## RuAl (space group Pm-3m, No. 221), complex formed by two interstitial nitrogen atoms, CsCl type structure, 108-site supercell, 3.65 Å apart, sharing 1 host neighbour, each N beside 2 Al and 4 Ru
RPBE on rescaled r2SCAN geometries results
remark: not checked against measurements
binding energy of the complex (positive if association is favoured): -0.086 eV

## Cu (space group Fm-3m), Ag-B pair (Ag on Cu's site and interstitial B), 108-site supercell
PBEsol on rescaled r2SCAN geometries results
remark: not checked against measurements; the lone B has another site of nearly the same energy; only an order of magnitude, with no vibrational entropy
equilibrium log₁₀[c<sub>pair</sub>/(c<sub>1</sub> c<sub>2</sub>)] in dilute solution at 100 °C (c<sub>1</sub> and c<sub>2</sub> for unpaired atoms, all concentrations per host atom): 2.3
equilibrium log₁₀[c<sub>pair</sub>/(c<sub>1</sub> c<sub>2</sub>)] in dilute solution at 400 °C (c<sub>1</sub> and c<sub>2</sub> for unpaired atoms, all concentrations per host atom): 1.8

## GeH<sub>2</sub>(SiH<sub>3</sub>)-H + CH3CO3H + HF in water, oxidation at the Ge-H bond (cluster model of SiGe), 3 further explicit waters, etchant at 1 mol/L, its parts already together, one-step oxidation
B3LYP-D4/C-PCM results
remark: this method missed its lab check; B3LYP-D4 and ωB97M-V disagree, so the saddle may be misplaced; ωB97M-V's barriers for Ge and SiGe are far above those from measured etch rates
Gibbs free energy increase at 25 °C between the two points that define the ωB97M-V barrier: 87.7 kJ mol⁻¹

## reaction Co(iPr-amd)2* + H* → Co(iPr-amd)* + HiPr-amd* on Co/Si-terminated CoSi2(110), HiPr-amd: N,N'-diisopropylacetamidine, iPr-amd: N,N'-diisopropylacetamidinate
RPBE//rev-vdW-DF2 results
remark: this method puts whole depositions too far uphill
energy change of the surface reaction, each species adsorbed on its own: -3.03 eV

## p(2×2) asymmetric-dimer phase of bare Ge(100), band of the Mo-O stretch of O bonded to Ge and Mo (one mode per cell) at the reacting site after the step MoO2Cl* → MoO2* + Cl* (earlier: MoO2Cl2 dissociates at its bond to Cl), 1.3 nm² cell
DFT-PBEsol results
remark: the product may have lower forms
average length of the stretching bonds: 1.872 Å

## 4H-SiC, Os<sub>Si</sub> center, 4H polytype, charge +1, spin 1/2, on the quasi-cubic site of Si, about Cs symmetry, nucleus: C with 4 Si at 1.87 to 1.89 Å, 4.38 Å from the atom with the most spin, mean of 2 alike
r2SCAN on HSE06 geometries results
remark: in a test radical the isotropic part was over 25% off the all-electron value
carbon-13 contact hyperfine coupling: 2.88 MHz
anisotropic ¹³C HFC A<sub>aniso</sub> (A∥ = A<sub>iso</sub> + 2A_aniso): 1.00 MHz

## rhombohedral LaAlO3 (space group R-3c), F on O's site next to Mg on Al's site, in its lowest form at each charge
DFT-HSE06 results
remark: rough, as the host's stress is far from linear; the supercell may bias an open shell's anisotropy; it may have changed its form; not checked against measurements
formation enthalpy change of the defect in charge state +1 with -2% equibiaxial strain in the (001) plane, Fermi energy at the valence-band edge: 392 meV

## β-Si3N4(0001) with 6.0 OH and 6.0 NH per nm², ordered monolayer of the silanetriol C7H10O3Si (O-H* + R-Si(OH)3 → O-Si(OH)2R* + H2O, R = benzyl), 4 molecules per nm², 2 per cell
optB88-vdW on rev-vdW-DF2 geometries results
remark: not checked against measurements; the silanes aren't cross-linked; the uncoated surface has a lower, rebuilt form
ΔE<sub>rxn</sub> per molecule (vs uncoated surface + gas, negative if favourable): -1.08 eV